Computed values

1. W3MoS4Se4 in P-6m2, As substituting for Se (next to 3 Mo), 1 in 12: rev-vdW-DF2 (remark: doubtful: it includes the strain energy of another functional's geometry) substitution energy 1.53 eV
2. wurtzite CdS in P63mc, Mg substituting for Cd, 1 in 18: MACE-MPA-0 (machine-learned potential) substitution energy -1.54 eV
3. Bi1 Sb1 Sn1 Te4 in R3m, zirconium replacing bismuth, 1 in 4: DFT (r2SCAN) (remark: doubtful: it includes the strain energy of another functional's geometry) substitution energy -1.42 eV
4. zinc-blende AlAs, silicon replacing arsenic, 1 in 16: PET-OMat-S (machine-learned potential) substitution energy 1.78 eV
5. C1 Ga2 O1 in P3m1, nitrogen replacing carbon, 1 in 9: DFT (PBE) (remark: doubtful: it includes the strain energy of another functional's geometry) substitution energy -2.03 eV
6. Ga3 In1 Se3 Te1 in P3m1, phosphorus replacing tellurium, under -0.75% of biaxial strain in the (0001) plane (on the ordered crystal's own axes), 1 in 4: PBE+D3(BJ) (remark: doubtful) substitution energy 0.72 eV
7. C1 N1 Ta2 in Pmma, oxygen replacing nitrogen, 1 in 8: DFT (r2SCAN) substitution energy -1.32 eV
8. Ba1 Nb2 O6 Sr1 in I4/mmm, nitrogen replacing oxygen, 1 in 18: MACE-MPA-0 (machine-learned potential) substitution energy 2.66 eV
9. RbKAs2F12 in P-1, Ge substituting for As, 1 in 4: PET-OMat-S+D3(BJ) (machine-learned potential) substitution energy 0.96 eV
10. L21 TiRu2Al, gallium replacing aluminum, 1 in 8: PET-MAD-S 1.6 (machine-learned potential) substitution energy 0.43 eV
11. Ge5 N8 Sn1 in R-3m, carbon replacing nitrogen (next to 4 Ge), 1 in 16: DFT (PBE) (remark: doubtful: it includes the strain energy of another functional's geometry) substitution energy 2.72 eV
12. Ba2 O6 Ta1 Zr1 in Fm-3m, scandium replacing zirconium, 1 in 4: DFT (PBEsol) substitution energy -0.96 eV
13. Mo6 Ta1 Ti1 in P4/mmm, zirconium replacing titanium, 1 in 4: DFT (PBE) substitution energy 0.56 eV
14. cubic InAs in F-43m, lead replacing indium, 1 in 16: DFT (PBEsol) (remark: doubtful) substitution energy 1.15 eV
15. Ge2 Ru2 Th1 in I4/mmm, arsenic replacing germanium, 1 in 10: PET-MAD-S 1.6 (machine-learned potential) substitution energy -0.30 eV
16. S3 Sc4 Se3, cadmium replacing scandium (next to 4 S and 2 Se) in a sheet, 1 in 8: MACE-MPA-0 (machine-learned potential) substitution energy 3.11 eV